PBE0-D3(BJ)/SMD//B3LYP-D4 gives the aqueous cleavage of the Si-O bond of Si(OH)3-OSn(OH)3 (a cluster model of a silicate of Sn) by H3PO4 (3 further explicit waters, etchant at 1 mol/L, associative path) (remark: this method missed its lab check; in ωB97M-V/SMD it lies below a neighboring minimum, so is no barrier from that side; includes the metal's uptake of water; the metal may hold too few waters; forms with a further bridge, which can be much lower, were left out) a free energy of the H-transfer transition state TS3 relative to the isolated reactants at 25 °C of 11.9 kJ/mol, a Gibbs free energy of the fourth transition state (H transfer) relative to the separated reactants at 25 °C of 7.6 kJ/mol and a G_rel of the 5th TS (Si-O bond scission, T = 25 °C, referenced to separated reactants) of 14.6 kJ/mol.